Task: estimate the DFT (LDA) result for Hf0.5Zr0.5O2 in the tetragonal P42/nmc phase with 12.5% tin substitution on the cation sublattice (cell and ions relaxed to zero stress, single Hf14Zr14Sn4O64 SQS cell) (remark: the same calculation in r2SCAN+rVV10 missed its lab check).
Answer: ΔE vs. Pca2_1 37.1 meV per formula unit

Q: What does DFT-HSE06 give for a nitrogen-site vacancy in gallium nitride (GaN) (charge +2, spin 1/2, about C3v symmetry, nucleus: Ga with 4 N at 1.94 to 1.95 Å, 3.25 Å from the atom with the most spin) (remark: this charge is never the stable one; rough, as it's sensitive to the k-mesh; the isotropic part lacks core polarization)?
A: The isotropic hyperfine parameter a(⁶⁹Ga) is 24.3 MHz and the ⁶⁹Ga anisotropic hyperfine parameter b (A∥ = a + 2b) is 0.83 MHz.

Q: What does r2SCAN on r2SCAN+rVV10 geometries give for a surface Mg atom (bonded to 5 O, and to N of the adsorbate; 0.1 Å above the adsorbate-free surface's top heavy atom; one of 3 alike) beside intact adsorbed Zr(NEtMe)4 on clean MgO(100) (θ = 0.71 nm⁻²)?
A: The Bader effective charge of magnesium in the ground state is 1.68 e, the Bader charge on core-ionised Mg, counting the hole's positive charge is 2.25 e and the spread of initial-state Mg 2p3/2 binding-energy shifts over like sites (maximum minus minimum) is 0.12 eV.

Q: What does RPBE//r2SCAN+rVV10 give for the reaction SiH3(g) + H* → SiH4(g) (abstraction by a radical) at a surface Ge atom on H-covered Ge(111) (surface supercell of 1.25 nm²) (remark: r2SCAN+rVV10 missed its lab check on barriers; its electronic state is in doubt; no saddle was found; the barrier from the intact adsorbed state is unknown)?
A: The overall activation energy, largest rise from any state to a later one, with desorption included is 0.00 eV.